DFT-r2SCAN predicts that Pd2CuZn5 (space group I4/mmm) has a plasma frequency of 7.97 eV, a rms Fermi velocity of 10.8 ×10⁵ m/s, a resistivity times mean free path of 8.61 ×10⁻¹⁶ Ω m², a lowest plasma frequency of 7.90 eV, a highest plasma frequency of 8.00 eV and a resistivity times mean free path along best axis of 8.34 ×10⁻¹⁶ Ω m².
DFT-HSE06 gives Sr2PdHfO6 (space group Fm-3m, #225) a theoretical band gap of 3.23 eV.
DFT-HSE06 predicts that Cu6NbO8 (space group I422, #97) has a theoretical band gap of 0.81 eV.
DFT-r2SCAN predicts that Ti2PdCu2 (space group P4/nmm, #129) has a colour CIELAB (L*) of 77, a colour CIELAB (a*) of -1, a colour CIELAB (b*) of 8 and a colour CIELAB (C*) of 8.
r2SCAN+rVV10 shifted to the HSE06 gap gives C24H27NO6 (space group P1) a refractive index at 589 nm (at 36° from b) of 1.67, a refractive index at 589 nm (at 32° from a) of 1.76 and a refractive index at 589 nm (at 25° from c) of 1.99.
DFT-r2SCAN gives Mg5CdS6 (space group C2/m, #12) a hole mass (at 34° from the normal to the ab plane) of 0.33 m_e, a hole mass (along b) of 1.0 m_e and a hole mass (at 34° from a) of 2.3 m_e.
r2SCAN+rVV10 gives CuAuGa2Te4 (space group I-42m) an electrons per atom (filled shells, Ga 4p) of 1.9, an electrons per atom (filled shells, Te 5s) of 1.7, a band centre from the Fermi level (filled shells, Te 5s) of -12.09 eV, an electrons per atom (filled shells, Te 5p) of 4.4 and a band centre from the Fermi level (filled shells, Te 5p) of -3.60 eV.
DFT-r2SCAN gives Sr2Ga2Al (space group C2/m, #12) a permittivity at 633 nm (ε1) of 2.4 and a permittivity at 633 nm (ε2) of 21.
r2SCAN+rVV10 gives HgSnSe (space group Cmcm, #63) a formation energy of -0.25 eV per atom.
DFT-r2SCAN gives PdPt4Sb (space group P-1, #2) a plasma frequency of 3.63 eV, a rms Fermi velocity of 3.38 ×10⁵ m/s, a resistivity times mean free path of 14.1 ×10⁻¹⁶ Ω m², a lowest plasma frequency of 3.22 eV, a highest plasma frequency of 4.09 eV and a resistivity times mean free path along best axis of 12.0 ×10⁻¹⁶ Ω m².
DFT-HSE06 gives Li4RaP2 (space group R-3m, #166) a theoretical least direct gap of 1.74 eV, a theoretical band gap with spin-orbit coupling of 1.29 eV and a theoretical least direct gap with spin-orbit coupling of 1.72 eV.
DFT-r2SCAN gives CrMn2ZnN (space group P4/mmm) a resistivity times mean free path along worst axis of 50.6 ×10⁻¹⁶ Ω m².
DFT-r2SCAN predicts that ScZn2 (space group P63/mmc, #194) has a bulk modulus of 92 GPa.
r2SCAN+U predicts that MnSiO3 (space group I41/a) has an electron mass (in the ab plane) of 0.41 m_e and an electron mass (along c) of 0.43 m_e.
r2SCAN+rVV10 gives AuAsTe (space group Cm, #8) a plasma frequency of 5.33 eV, a rms Fermi velocity of 9.15 ×10⁵ m/s, a resistivity times mean free path of 17.2 ×10⁻¹⁶ Ω m², a lowest plasma frequency of 4.10 eV, a highest plasma frequency of 6.09 eV and a resistivity times mean free path along best axis of 14.9 ×10⁻¹⁶ Ω m².
DFT-HSE06 predicts that C10H10BrClN2OS (space group P-1, #2) has a theoretical band gap of 3.30 eV.
r2SCAN+rVV10 predicts that Sr6Bi2SbP (space group P21/c) has a bulk modulus of 31 GPa.
DFT-r2SCAN predicts that RbYbHfF7 (space group Cmcm, #63) has a states at the Fermi level per eV per atom of its element (Yb 5d) of 0.002, a states at the Fermi level per eV per atom of its element (Yb 4f) of 0.94, a states at the Fermi level per eV per atom of its element (Hf 5d) of 0.001 and a states at the Fermi level per eV per atom of its element (F 2p) of 0.001.
DFT-HSE06 predicts that Ba2PaP3 (space group C2/m, #12) has a theoretical least direct gap of 1.30 eV, a theoretical band gap with spin-orbit coupling of 1.15 eV and a theoretical least direct gap with spin-orbit coupling of 1.28 eV.
r2SCAN+rVV10 gives BaPo (space group Fm-3m) an elastic constant (C11) of 72.7 GPa, an elastic constant (C12) of 7.6 GPa and an elastic constant (C44) of 10.6 GPa.
r2SCAN+U gives MnTi4(PO4)6 (space group R-3) a site moments (Mn) of 4.37 μB.
DFT-r2SCAN predicts that RaCr5Se8 (space group C2/m, #12) has a theoretical whole band gap of the insulating spin of 1.22 eV.
DFT-r2SCAN predicts that Pd2Pt3Ga2 (space group C2/m, #12) has a volume of 15.2 Å³ per atom.
r2SCAN+U+rVV10 gives TlMnPuCl6 (space group P-31c, #163) an electron mass (in the ab plane) of 31 m_e.